When Gd3O4F (R-3m) is calculated with r²SCAN, the magnetic moment per atom is 0.0 μ_B/atom. We ran r2SCAN+rVV10 on Bi (C2/c) and found that its magnetic moment per atom is 0.0 μ_B/atom. When H4P2O3Cl2 (P1, #1) is calculated with r2SCAN+D3, the magnetic moment per atom is 0.0 μ_B/atom. We ran r2SCAN+rVV10 on BiCs2Cl6 (Fm-3m, #225) and found that its magnetic moment per atom is 0.0 μ_B/atom. When Al2Si4O11 (P1, #1) is calculated with r²SCAN, the magnetic moment per atom is 0.0 μ_B/atom. When Au2La (Imma, #74) is calculated with GGA-PBE, the magnetic moment per atom is 0.0 μ_B/atom. We ran r2SCAN+U on Mn4NF5 (Cmmm) and found that its magnetic moment per atom is 0.0 μ_B/atom. When PbMgTe2O6 (P-3m1, #164) is calculated with r²SCAN, the magnetic moment per atom is 0.0 μ_B/atom. We ran r²SCAN on Cu2BiLaSe4 (P3m1, #156) and found that its magnetic moment per atom is 0.0 μ_B/atom. We ran GGA-PBE on NpLi2Te2 (I4/mmm, #139) and found that its magnetic moment per atom is 1.0 μ_B/atom. When TiHg3S2F6 (P-3m1, #164) is calculated with r2SCAN+rVV10, the magnetic moment per atom is 0.0 μ_B/atom. When VI2 (Fd-3m) is calculated with r²SCAN, the magnetic moment per atom is 1.0 μ_B/atom. When ThGe2 (I4_1/amd, #141) is calculated with r²SCAN, the magnetic moment per atom is 0.0 μ_B/atom. We ran r2SCAN+rVV10 on CsMnF4 (P4/n) (remark: the magnetic order is undecided) and found that its magnetic moment per atom is 0.7 μ_B/atom. We ran r²SCAN on Rh2CoFe (Fm-3m, #225) and found that its magnetic moment per atom is 1.9 μ_B/atom. When Zn2IrRu (R-3m, #166) is calculated with r²SCAN, the magnetic moment per atom is 0.0 μ_B/atom. When Cr4Sc2Ge5 (Ibam, #72) is calculated with r²SCAN, the magnetic moment per atom is 0.0 μ_B/atom. When Ni2Re3W2Ta2 (I4/mmm, #139) is calculated with r²SCAN, the magnetic moment per atom is 0.0 μ_B/atom. When BeAs2 (C2/c) is calculated with r2SCAN+rVV10, the magnetic moment per atom is 0.0 μ_B/atom. We ran HSE on ZnPb2F6 (P2_1/c, #14) and found that its magnetic moment per atom is 0.0 μ_B/atom. When LaBa3Te5 (P6_3/mcm, #193) is calculated with GGA-PBE, the magnetic moment per atom is 0.0 μ_B/atom. We ran r²SCAN on Ba2CeWO6 (Fm-3m) and found that its magnetic moment per atom is 0.2 μ_B/atom. When SrCsCl3 (R-3, #148) is calculated with r2SCAN+rVV10, the magnetic moment per atom is 0.0 μ_B/atom. We ran GGA-PBE on ordered Cs2.5Na0.5S (I4/mcm, #140) and found that its magnetic moment per atom is 0.0 μ_B/atom. We ran GGA-PBE on ScOBr (Pmmn) and found that its magnetic moment per atom is 0.0 μ_B/atom. When InFeO3 (R3m, #160) is calculated with r2SCAN+U, the magnetic moment per atom is 0.0 μ_B/atom. When LuAlB4 (Pbam) is calculated with r²SCAN, the magnetic moment per atom is 0.0 μ_B/atom. We ran r²SCAN on WLiS2 (F-43m, #216) and found that its magnetic moment per atom is 0.0 μ_B/atom. When GaBiF6 (R-3, #148) is calculated with r²SCAN, the magnetic moment per atom is 0.0 μ_B/atom. When SrCaAu2Si2 (P-3m1) is calculated with r²SCAN, the magnetic moment per atom is 0.1 μ_B/atom. When CrB3Se6 (P6_3/m, #176) is calculated with r²SCAN, the magnetic moment per atom is 0.3 μ_B/atom. When WFePb2O6 (R-3, #148) is calculated with r2SCAN+rVV10, the magnetic moment per atom is 0.4 μ_B/atom.